Simulation summary

Compound; Symmetry; System; Method; Remark; Result
H-terminated Si0.5Ge0.5(100)-(2×1) (one H per dimer atom); -; "C atom (in C4H12HfO4; bonded to 3 H and O; C-O 1.46 Å) of reacted Hf(OMe)4 (inserted into a surface Ge-Si bond), 0.82 nm⁻² coverage"; r²SCAN ΔSCF on r²SCAN+rVV10 geometries; "not checked against measurements; one random arrangement of the alloy; other products may be lower; less sure, as electrons probably drifted into a level that the hole pulls down"; "C 1s core-electron binding energy shift (ΔCEBE) from C bonded to 3 H and O in an isolated Hf(OMe)4 molecule -0.44 eV; final-state (screening) part of the C 1s shift (relative to C bonded to 3 H and O in gaseous Hf(OMe)4) -1.70 eV"
amorphous InGaZnO4 cooled from the melt at 3 K/ps; -; "O atom (neighbours Zn at 1.94 Å (which has 5 O), Zn at 2.01 Å (4 O), In at 2.13 Å (5 O), Zn at 2.14 Å (4 O); 2.44 Å from the defect) at interstitial H (charge -1; as H on metal; nearest metals Zn at 1.6 Å, Zn at 1.7 Å, Ga at 2.7 Å, In at 2.9 Å and In at 3.3 Å)"; HSE06 ΔSCF on r²SCAN geometries; "not checked against measurements; a learned potential made the glass; usually not the lowest form at this charge; without the cell's charged background, about 0.2 eV higher per unit of positive charge"; O 1s binding energy relative to the average for oxygen in the defect-free film -0.83 eV
Σ21 (4-21)[11-2] symmetric tilt grain boundary in diamond-cubic C; -; -; GGA-PBEsol; not checked against measurements; grain-boundary energy, γ_GB 4.125 J m-2
orthorhombic Sc3Cu4Ge4; #71; relaxed using the r2SCAN functional, a the shortest axis and c the longest; PBEsol + Boltzmann transport with a constant mean free path; "the same calculation in r2SCAN missed its lab check; so anisotropic that a polycrystal's value can lie far from the mean"; "effective carrier density derived from the magnitude of the averaged Hall coefficient at 295 K 0.740 ×10²² cm⁻³; ratio of Hall mobility to mean free path (in nm) at 295 K 2.92 cm²/Vs"
α-cristobalite SiO2(101) with 4.9 single silanols per nm²; -; gain peak (mostly the antisymmetric deformation of CH3 bonded to Ga) in the infrared difference spectrum (after less before, reacting groups only, field normal to the surface, 20 cm-1 line width) of the step O-H* + GaMe3 → O-GaMe2* + CH4, 1.6 nm² cell; r²SCAN+rVV10; "not checked against measurements; the product may have lower forms"; integrated absorption intensity A gained per cell, as for one IR line of equal height 3.4 km/mol
an isolated pair of neutral Br and Rb atoms; -; lowest electronic state found; scalar-relativistic r²SCAN; -; "highest occupied one-electron energy level at an internuclear separation of 0.3 Å -5.28 eV; highest occupied one-electron energy level at an internuclear separation of 0.35 Å -4.64 eV; highest occupied one-electron energy level at an internuclear separation of 0.4 Å -3.78 eV; highest occupied one-electron energy level at an internuclear separation of 0.45 Å -4.54 eV; highest occupied one-electron energy level at an internuclear separation of 0.5 Å -5.21 eV; highest occupied one-electron energy level at an internuclear separation of 0.6 Å -4.36 eV"
the aqueous cleavage of the Zr-O bond of Zr(OH)3-OZr(OH)3 (a cluster model of ZrO2) by HBr; -; 3 further explicit waters, etchant at 1 mol/L, its parts already together, a path on which the metal first binds the new group; r²SCAN-D4/SMD//B3LYP-D4; "this method missed its lab check; the metal has fewer neighbors than in many solids, so may react far more easily than its film; the metal may hold too few waters; ωB97M-V's barriers on metals are below measured ones; forms with a further bridge, which can be much lower, were left out"; "Gibbs free energy barrier at 25 °C (largest rise from the reactants or any preceding minimum) 45.3 kJ/mol; base-10 logarithm of the per-bond Eyring rate in s⁻¹ at 25 °C and a pre-associated etchant concentration of 1 mol L⁻¹ 4.9"
monolayer Ga2Se3 in the α-In2Se3 structure; -; under +2% biaxial strain, relaxed from a polar initial structure, fourfold-coordinated metal at the bottom and sixfold-coordinated metal on top; GGA-PBEsol; not checked against measurements; "VBM relative to the vacuum level above -6.165 eV; conduction band edge with respect to the vacuum level above the slab -5.286 eV"
SiI2N(C(CH3)(NCH3))(CH3) adsorbed on Si-terminated IrSi(011) (axes b < a < c); -; -; RPBE//rev-vdW-DF2; "the same calculation in rev-vdW-DF2 missed its lab check; some starts fell apart, so it may be short-lived"; formation energy with respect to gaseous CH4, NH3, SiH4, HI and H2 2.60 eV
O/TaSi2(10-12) adlayer system with atomic O on the Si termination; -; cell cross-section 1.53 nm^2; RPBE//rev-vdW-DF2; "not checked against measurements; the surface itself rearranges; may be far too high, as forms that rebuild the surface were set aside"; mean formation energy per adsorbate at 19.6 per nm², against O2(g) -3.16 eV
2H-tungsten disulfide; -; Pb replacing W (Pb_{W}); r²SCAN+rVV10 with HSE06 band edges; -; lower limit of the stable charge states -2 e
Ir adatom on free-standing 1L 1H-WSe2 with one V_W point defect; -; relaxed adsorption configuration, approached from below; r²SCAN+rVV10; -; "net atomic charge of Ir from Bader analysis 0.07 e; Hirshfeld spin population of Ir, N↑ − N↓ 0.12 Bohr magnetons; total magnetic moment 3 Bohr magnetons; shortest Ir-Se distance 2.29 Å"
S_Ru substitutional defect at the coincidence-site interface of RuAl(110) and TiN(111) with N termination of TiN; -; substituting for Ru 0.9 Å from the interface plane, one solute atom per 1.64 nm², matched at 13:21 surface cells, rotated by 11.3°, TiN strained by 1.7% and -1.2%; r²SCAN; "not checked against measurements; an idealized interface, with no sites tried inside the TiN"; E_seg relative to a substitutional site in bulk RuAl (negative if bound) -1.31 eV
clean Cu(111) surface; -; reaction Hf(NO3)4 → HfN4O12* (with its ring open), at a gas pressure of 10 Pa, in a 0.88 nm² simulation cell; transition-state theory on optB88-vdW//r²SCAN+rVV10; "r2SCAN+rVV10 missed its lab check on sticking probabilities; an upper limit; no saddle was found"; lg of the reactive collision probability at the surface at 250 °C 0.0
corundum (alumina); -; N replacing O (N_{O}), charge 0, spin 1/2, about C2 symmetry, nucleus: Al with 5 O at 1.84 to 2.02 Å and 1 N at 2.02 Å, 2.02 Å from the atom with the most spin, mean of 2 alike; HSE; the sign means little, as η is near 1; "²⁷Al nuclear quadrupole coupling constant (NQCC) -3.00 MHz; EFG asymmetry parameter η 0.90"
4H-silicon carbide; #186; interstitial O atom adjacent to B replacing C (O_{i}–B_{C}), 4H polytype, charge +2, spin 1/2, on the quasi-cubic site of C, about Cs symmetry, nucleus: C with 4 Si at 1.85 to 1.90 Å, 2.87 Å from the atom with the most spin, mean of 2 alike; HSE; -; "principal ¹³C hyperfine coupling constant of smallest magnitude 0.12 MHz; ¹³C hyperfine tensor eigenvalue with the second-largest absolute value 0.43 MHz; ¹³C hyperfine tensor eigenvalue with the largest absolute value 15.3 MHz; part of the ¹³C hyperfine constant a_iso due to core-electron spin polarization -5.27 MHz"